DFT results

monoclinic manganese trifluoride (C2/c, #15) by r2SCAN+U => net magnetic moment μ 1.0 μ_B/atom
tetragonal yttrium gallium germanide YGaGe (I41md, #109) by r2SCAN+rVV10 => net magnetic moment μ 0.0 μ_B/atom